DFT results

1. MnCoFe2 (P4/mmm), +1.5% uniaxial strain along [001]: MACE-MPA-0 (machine-learned potential) energy difference ΔE with respect to the unstrained lattice 0.894 meV/atom, applied uniaxial stress (σ > 0 for tension) 1.598 GPa
2. FrRb2Ag3Sb2 (R-3m): BEEF-vdW G_VRH 7.86 GPa, polycrystalline Young's modulus (Hill) 20.11 GPa, single-crystal elastic constant C11 24.92 GPa, single-crystal elastic constant C12 8.22 GPa, single-crystal elastic constant C13 11.02 GPa
3. Np2Rh2Sn (P4/mbm): TASK net spin moment 1.49 Bohr magnetons per atom
4. CdSnN2 (I41/amd): DFT-PBEsol cell volume per atom 12.9 Å³/atom